At the DFT (LDA) level, a sheet of CrCl<sub>3</sub> (+2% in-plane biaxial strain) shows a net magnetization of 0.8 μB per atom.

At the AM05 level, B1 InN shows a compression modulus of 167 GPa. As measured, it has a bulk modulus of 163 GPa (rock-salt, high-pressure phase, zero-pressure value, energy-dispersive XRD).

At the DFT-PBEsol level, ordered ScGa<sub>0.5</sub>Al<sub>0.5</sub>O<sub>3</sub> (Cm, no. 8) (biaxially strained by +3.6% in the (100) plane, cell otherwise fixed) shows a theoretical bandgap energy of 3.3 eV.

At the PBE0 level, ordered K<sub>0.5</sub>Li<sub>0.5</sub>HS (P-4m2, no. 115) (under an applied pressure of 4 GPa) shows a theoretical direct gap E<sub>g</sub>,dir of 5.056 eV.

According to PBE+D3(BJ), ordered Mg<sub>0.25</sub>Zn<sub>0.5</sub>Hg<sub>0.25</sub>Se (Pmm2, no. 25) ((001) biaxial strain, ε = +1%) has an E(ε) − E(0) of 0.752 meV per atom and a ⟨σ<sub>∥</sub>⟩ (tension positive) of 0.477 GPa.

At the optB88-vdW level, ZrHf3O8 (P-4m2) (on the lattice of ZrTi3O8) shows a theoretical bandgap energy of 4.4 eV.

At the DFT-PBE level, RuCo<sub>2</sub>NiSi<sub>8</sub> (R3m, no. 160) ((10-10) biaxial strain, ε = -1%) shows an average volume per atom of 13 Å3/atom.

At the DFT-PBEsol level, Cd<sub>2</sub>TiSnO<sub>6</sub> (R3, no. 146) ((0001) biaxial strain, ε = +2%) (remark: doubtful) shows a directionally averaged hole effective mass (harmonic mean) of 1.453 m_0.